AgAl3 (space group P4/nmm), (110) surface, 8.1 Å film by PET-MAD-S 1.6 (machine-learned potential) -> surface energy 1.14 J/m2